GFN1-xTB (tight binding) run on wurtzite AsIn finished: second-order elastic constant C44 = 11.43 GPa, νH = 0.372, empirical-model Hv = 2.233 GPa, longitudinal acoustic velocity (polycrystalline average) = 3.601 km s⁻¹, isotropic aggregate VS = 1.624 km s⁻¹, ΘD (elastic) = 179.4 K [observed: AsIn (F-43m): Poisson's ratio 0.3, Knoop hardness 381 kgf/mm² (300 K), longitudinal speed of sound 4.2 km/s, transverse speed of sound 2.35 km/s, Debye temperature 248 K]
PBE run on Si6Ge5Sn [Cm], +3% shear strain between [010] and [100] finished: average nearest-neighbor distance ⟨dNN⟩ = 2.413 Å, d_min(Sn–first shell) = 2.545 Å, largest Sn–ligand distance in the first coordination shell = 2.643 Å
PBE+rVV10L run on Cu2Sc [I4/mmm] finished: theoretical band gap = 0.00 eV
LDA run on AlC2Ta [P6_3mc] finished: formation energy per atom = 0.02 eV per atom
PBE run on GeO4Zr [Pmmm] finished: formation energy per atom = -2.40 eV per atom
PBE+D3 run on Ga4SSe2Te [R3m] finished: directionally averaged hole effective mass (harmonic mean) = 0.292 m_e
PW91 run on MnP-type CoP finished: average DOS within approximately ±0.2 eV of the Fermi level = 0.513 states/eV per atom
HSE06 run on Sc2GaAlO6 [P-6m2], +1.6% uniaxial strain along [0001], other dimensions held finished: theoretical band gap = 4.86 eV